Calculated properties

one-shot HSE06 on r2SCAN+rVV10 orbitals and geometries gives an isolated slab with 6 metal-atom layers built from bulk ferroelectric Pca21 Hf0.5Zr0.5O2 in the (111) orientation (polar axis c, Hf and Zr in alternate planes, with 1 × (OH⁻ added on the positive face and H⁺ added on the negative face), doped with 1 Ti for Hf per 45 Å² cell, dopants in the outermost cation layer at the polarization's positive face) (remark: the same calculation in r2SCAN+rVV10 missed its lab check) an E_seg (vs. middle of the film, negative = favorable) of -0.416 eV per Ti.